First-principles data

When F on O's site next to Zr on La's site in hexagonal La2O3 (P-3m1) (charge 0, on the O site with 6 La at 2.73 Å, atom: F with 5 La at 2.62 to 2.91 Å, 6 O at 2.95 to 3.20 Å and 1 Zr at 3.34 Å, part of the defect) is calculated with PBEsol ΔSCF on r2SCAN geometries (remark: such values missed their lab check, which had only other elements), the core-level F 1s binding-energy shift (relative to F on O's site at charge +1) is -0.40 eV.
When the gas-phase dissociative ionization e⁻ + Nb(NtBu)Cl → Nb(NtBu) + Cl⁺ + 2 e⁻ is calculated with CCSD(T)//ωB97X-D3(BJ) (remark: not checked against measurements; some of this molecule's thresholds have a large triples correction), the thermochemical threshold energy at 0 K is 17.64 eV.